Computed values

orthorhombic ZnIn2GeN4 in Pmn21, #31 was studied in r²SCAN+rVV10, where its cell volume per atom equals 13.3 Å3/atom.

trigonal sodium yttrium cadmium telluride (NaYCd2Te4) in P-3m1, #164 was studied in r²SCAN+rVV10, where its cell volume per atom equals 33.1 Å3/atom.

Within r²SCAN, orthorhombic manganese gallium nitride (MnGaN2) in Pna21, #33 is found to have a largest atom-resolved magnetic moment of 3.15 μB, a saturation magnetization of 0.00 T and an energy change from FM to the most stable non-FM ordering of -27 meV per magnetic atom.

CoGeNb2O8 in C2/m was studied in r²SCAN+U, where its calculated minimum vertical gap between the valence and conduction bands equals 2.11 eV and its calculated Eg^SOC equals 2.04 eV.

orthorhombic mercury beryllium telluride (Hg2BeTe3) in Imm2, #44 was studied in r²SCAN, where its calculated minimum vertical gap between the valence and conduction bands equals 0.54 eV.

Within r²SCAN, orthorhombic titanium oxide (Ti3O4) in Pnma, #62 is found to have an E_form of -3.07 eV/atom.

Within Boltzmann equation in r²SCAN+rVV10, GeSi5 in I-4m2 (temperature: 300) is found to have an average lattice thermal conductivity at room temperature (r2SCAN+rVV10) of 66.7 W/(m·K), a lowest directional κL at room temperature (r2SCAN, phonon BTE) of 50.58 W/(m·K), a highest-to-lowest directional ratio of lattice thermal conductivity κl at room temperature obtained by solving the BTE with r2SCAN force constants of 1.48, a mean ratio of phonon line width to phonon frequency at room temperature (DFT-BTE, r2SCAN) of 0.30 % and an off-diagonal share of the lattice thermal conductivity at room temperature from r2SCAN Boltzmann transport of 0.00 %.

Within r²SCAN, double perovskite LiSm2IrO6 (remark: without scattering by spins) is found to have a lattice thermal conductivity κa at room temperature from r2SCAN BTE calculations of 3.41 W/(m·K), a b-axis lattice thermal conductivity at room temperature from the Boltzmann transport equation with r2SCAN of 3.85 W/(m·K), a κph ∥ c (300 K, BTE, r2SCAN) of 3.85 W/(m·K), an average lattice thermal conductivity κL at room temperature without isotope scattering (Boltzmann transport equation, r2SCAN) of 3.90 W/(m·K) and a r2SCAN Boltzmann-transport lattice thermal conductivity κl along the best-conducting direction at room temperature of 4.39 W/(m·K).

inverse perovskite Ba3SiO (temperature: 600, bands: hse06, carriers: electrons, doping: 19) was studied in phonons at Γ and the response to a field (r²SCAN+rVV10), where its εs (AMSET input) equals 34.5 and its effective energy of the polar optical phonons equals 27 meV.

Within r²SCAN's bands fitted to HSE06's (with spin-orbit coupling), orthorhombic ZnGaSbTe in Pmc21, #26 (temperature: 600, bands: hse06, carriers: electrons, doping: 19) is found to have an energy gap Eg of the band structure used, at the HSE06+SOC level of 0.58 eV.

orthorhombic hafnium tin oxide (HfSn3O8) in Pmmm, #47 was studied in r²SCAN, where its rigidity modulus equals 101 GPa and its E-modulus equals 261 GPa.

Within r²SCAN+rVV10, orthorhombic FeSeS in Pmn21, #31 is found to have a bulk elastic modulus of 143 GPa.

As measured, SrHfO3 (Pnma) has a density of 7.6 g/cm³ (orthorhombic perovskite). orthorhombic strontium hafnium oxide (SrHfO3) in Pnma, #62 was studied in r²SCAN, where its calculated density equals 7.64 g/cm3, its energy above the lowest-energy combination of other phases equals -49 meV per atom and its energy of cohesion equals 6.99 eV/atom.

Within r²SCAN, monoclinic nickel beryllium germanide (Ni7BeGe4) in Pm, #6 is found to have a net magnetic moment μ of 0.00 μB per atom.

Experiment gives Sb2Te3 (R-3m) a density of 6.44 g/cm³ (tetradymite) and a cohesive energy of 2.53 eV per atom (heats of formation). Within r²SCAN+rVV10, rhombohedral Sb2Te3 is found to have a calculated density of 6.33 g/cm3, an energy above the lowest-energy combination of other phases of -36 meV per atom and an energy of cohesion of 2.75 eV/atom.

tetragonal In2AsP in P-4m2, #115 was studied in HSE06, where its calculated band gap equals 0.89 eV.

Within r²SCAN, Ba2ZrSbO6 in R3 is found to have a cell volume per atom of 15.1 Å3/atom.

trigonal PtBi2 in P31m, #157 was studied in r²SCAN+D4, where its bulk elastic modulus equals 52 GPa.

monoclinic hafnium titanium niobium nitride (Hf3TiNbN5) in Cm, #8 was studied in PBEsol, where its calculated density equals 11.39 g/cm3, its energy above the lowest-energy combination of other phases equals 41 meV per atom and its Fermi-level density of states equals 0.26 per eV per atom.

orthorhombic yttrium platinum oxide (Y8Pt8O27) in Pmm2, #25 was studied in r²SCAN, where its rigidity modulus equals 96 GPa and its E-modulus equals 248 GPa.

Within G₀W₀@r²SCAN (with r²SCAN's spin-orbit coupling added), tetragonal LaSeS in P4bm, #100 is found to have a calculated smallest direct gap from G0W0 with spin-orbit coupling of 1.44 eV and a calculated difference between the direct and fundamental band gaps (G0W0+SOC) of 0.98 eV.

Within r²SCAN+rVV10, rhombohedral magnesium cadmium tin telluride (Mg3Cd4SnTe8) in R3m, #160 is found to have a calculated density of 4.92 g/cm3, an energy above the lowest-energy combination of other phases of 71 meV per atom and an energy of cohesion of 2.75 eV/atom.

Within r²SCAN, MgNi3O7 in R-3 is found to have a cell volume per atom of 10.2 Å3/atom.

Mg2AlSiB4 in P-6m2 was studied in r²SCAN, where its bulk elastic modulus equals 138 GPa.

Within r²SCAN+rVV10, triclinic GaAl(H2S)BrCl5·H2O in P1, #1 is found to have a bulk elastic modulus of 9 GPa.

Within r²SCAN with independent particles and HSE06's gap, hexagonal lanthanum aluminum titanium sulfide (La3AlTiS7) in P63, #173 is found to have an ε∞ (IPA) of 8.01, a maximum theoretical power conversion efficiency (PCE) of a solar absorber layer 30 nm thick of 11.3 % and a linear absorption coefficient at a wavelength of 589 nm of 0.34 per μm.

monoclinic thallium gold scandium chloride (TlAu2ScCl6) in C2/m, #12 was studied in HSEsol, where its calculated band gap equals 4.22 eV.

Within G₀W₀@r²SCAN, trigonal Li5B3C11F2 in P3, #143 (start: r²SCAN, carriers: electrons) is found to have a me* (G0W0, lightest direction) of 0.12 m_e, a largest principal electron effective mass (G₀W₀) of 40.01 m_e, an assured electron density-of-states effective mass (G0W0) of 0.78 m_e, a Nv*K* (electrons, G_0W_0) of 12.3 and an assured electron complexity factor (G0W0) of 9.5.

orthorhombic Sn2SeS in Pmc21, #26 was studied in HSE06, where its cell volume per atom equals 26.7 Å3/atom.

orthorhombic (CF4)(SF4) in Cmc21, #36 was studied in HSE06+D3, where its cell volume per atom equals 16.4 Å3/atom.

Within r²SCAN, the (1 0 0) surface of orthorhombic titanium molybdenum silicide (Ti2MoSi) in Ama2, #40 is found to have a work function of 3.61 eV.

Within DD-r²SCANH with spin-orbit coupling, hexagonal MoNS in P63/mmc, #194 is found to have a calculated band gap of 1.84 eV.